[ωB97M-V//r2SCAN+rVV10 with a CCSD(T) cluster correction] OH-covered SiO₂ (0001) surface (α-quartz model) with 9.7 silanediol-type hydroxyls per nm², counted as OH, etch step (*O)2SiF2 + HCl(g) → (*O)SiClF2 + *OH (HCl breaking the Si-O back bond), 1.44 nm^2 surface supercell (remark: r2SCAN+rVV10 missed its lab check on barriers; a higher saddle may lie on the way; the saddle covers only a later part of the step; the saddle covers only part of the step): reverse barrier = 0.56 eV
[HSE06 on r2SCAN geometries] InGaZnO₄ (amorphous, low density, 4.75 g/cm³), Zn atom (neighbours O at 1.94, 1.98, 1.99 and 2.44 Å; H at 1.78 Å; nearest metal Ga at 2.92 Å; 1.78 Å from the defect) at an O vacancy holding two H (charge 0; as two H on metals; the missing O was bonded to 2 In and 1 Zn; nearest metals In at 2.1 Å, In at 2.5 Å, Zn at 2.5 Å, Zn at 2.6 Å and Zn at 3.7 Å) (remark: such values missed their lab check; a learned potential made the glass): quadrupole coupling C_Q of ⁶⁷Zn = 14.4 MHz, field-gradient asymmetry η = 0.81
[r2SCAN on HSE06 geometries] β-silicon nitride (P6₃/m, no. 176), C(N) center, charge 0, spin 1/2, on the N site with 3 Si at a mean 1.73 Å, about C3h symmetry, nucleus: Si with 4 N at 1.73 to 1.74 Å, 3.38 Å from the atom with the most spin, mean of 6 alike (remark: the isotropic part lacks core polarization): isotropic ²⁹Si hyperfine coupling a = 1.62 MHz, axial ²⁹Si hyperfine coupling b (A∥ = a + 2b) = -0.55 MHz
[ωB97X-D3(BJ)] gaseous AsOF3⁻, doublet, anion of: trifluorooxoarsenic: largest F-As-O angle = 108 degrees
[r2SCAN ΔSCF on r2SCAN+rVV10 geometries] p(2×2) asymmetric-dimer reconstruction of clean Si(100), N atom (bonded to 2 C and Si, and to Si of the surface) of intact adsorbed SiH3(NEt2), 0.85 nm⁻² coverage (remark: not checked against measurements; at best metastable, as a reacted form is lower): core-level N 1s binding-energy shift (relative to N bonded to 2 C and Si in gaseous SiH3(NEt2)) = 0.95 eV, initial-state part of the N 1s shift (relative to N bonded to 2 C and Si in gaseous SiH3(NEt2)) = 3.24 eV, final-state (screening) part of the N 1s shift (relative to N bonded to 2 C and Si in gaseous SiH3(NEt2)) = -2.29 eV
[ωB97M-V/SMD//B3LYP-D4] breaking of the Si-Sn bond in a cluster model of SiGeSn, SiH₃-SnH₃, on reaction with OH⁻ in the aqueous phase, explicit solvation by 3 further H2O, 1 mol dm⁻³ etchant, by an associative mechanism (remark: this method missed its lab check): gas-phase electronic part of the Gibbs energy barrier at 25 °C = -74.7 kJ/mol, continuum solvation part of the Gibbs energy barrier at 25 °C = 61.0 kJ/mol, zero-point part of the Gibbs energy barrier at 25 °C = 12.5 kJ/mol, thermal enthalpy part of the Gibbs energy barrier at 25 °C = -3.6 kJ/mol, entropic (-TΔS) part of the Gibbs energy barrier at 25 °C = 57.4 kJ/mol
[ωB97M-V//ωB97X-D3(BJ)] the gas-phase dissociative ionization e⁻ + iPr-fmd → (CH3)2CHNCHNC(CH3)2 + H⁺ + 2 e⁻, parent molecule: the neutral radical of the N,N'-diisopropylformamidinato ligand (remark: not checked against measurements): thermochemical threshold energy at 0 K = 14.87 eV
[CCSD(T)//ωB97X-D3(BJ)] the gas-phase dissociative ionization e⁻ + HfOBr2 → HfOBr + Br⁺ + 2 e⁻ (remark: not checked against measurements): thermochemical threshold energy at 0 K = 16.00 eV
[r2SCAN-D4//rev-vdW-DF2] gaseous In2(C2H6NO)2(Me)4 in the saturated vapor over solid In2(C2H6NO)2(Me)4 (C2H6NO has SMILES CN(C)[O-]), molecular crystal, space group P21/c, 2 formula units per primitive cell, hypothetical packing copied from the Ga analogue (remark: the same calculation in rev-vdW-DF2 missed its lab check on differences between like compounds; melting and decomposition are ignored; this method overstates metal-organics' vapor pressures, on average over tenfold; the real compound may be bridged, and far less volatile): mole fraction (at the temperature where the vapor pressure is 1 Torr) = 1
[r2SCAN+rVV10//rev-vdW-DF2] adsorbed H₂ on Rh(111) (cyclopentadienyl precoverage 2.5 nm⁻²), cell cross-section 1.57 nm^2 (remark: the same calculation in rev-vdW-DF2 missed its lab check on clean surfaces; an adsorbed state may be short-lived; it may split as it lands; the slab's lower magnetic state isn't used; the clean surface's cell may differ in width): change in adsorption energy from the clean surface (positive if weaker) = 0.25 eV
[PBEsol] amorphous Ru2Si, melt-quenched (remark: a learned potential made the glass): shortest distance from Si to the nearest Si = 2.38 Å, shortest distance from Si to the nearest Ru = 2.25 Å, shortest distance from Ru to the nearest Ru = 2.39 Å
[r2SCAN+rVV10] wurtzite AlN with oxygen substituted on 6.25% of anion sites and a compensating cation-vacancy concentration of 2.08% of cation sites, (0001) film at +3% biaxial strain, Al47N45O3 cell, single domain (remark: not checked against measurements): piezoelectric constant e33 = 2.14 C/m², piezoelectric constant e31 = -0.54 C/m², piezoelectric constant e15 = -0.13 C/m², piezoelectric constant e31,f of a clamped film = -1.35 C/m²
[r2SCAN+rVV10] B₂H₆/m-ZrO₂(1̄11) (clean surface), coverage 0.75 per nm², reacted: 1 of its B on 1 O, 3 of its H on 1 Zr, 1 of its B on 1 Zr, rearranged, and in the adsorbate 1 B-H bond opened (remark: not checked against measurements; other products may be lower): reactive adsorption energy from the gas (negative if exothermic) = -1.77 eV
[PBE0-D3(BJ)/SMD//B3LYP-D4] the aqueous cleavage of the Si-N bond of Si(NH2)3-NHBH2 (a cluster model of SiBN) by H3PO4, 3 further explicit waters, etchant at 1 mol/L, associative path (remark: this method missed its lab check): Gibbs energy of the product complex relative to the separated reactants (25 °C) = -56.1 kJ/mol
[r2SCAN+rVV10] one Mn atom on free-standing monolayer 1T-ZrS2 with one S vacancy in the upper face (remark: this method missed its lab check; a site away from the opening is lower): binding energy (at its deepest site, against the free atom, positive if bound) = 3.03 eV, energy relative to bulk Mn (at its deepest site) = 0.42 eV, energy relative to an adatom on the pristine sheet (at its deepest site) = -0.23 eV
[scalar-relativistic MP2] an isolated pair of neutral Fe and Ir atoms, lowest electronic state found, head-on collision, by centre-of-mass energy (remark: not checked against measurements; lacks spin-orbit coupling, which matters here; far from CCSD(T), as second order isn't enough): distance of closest approach (at 10 eV) = 1.424 Å, distance of closest approach (at 30 eV) = 1.270 Å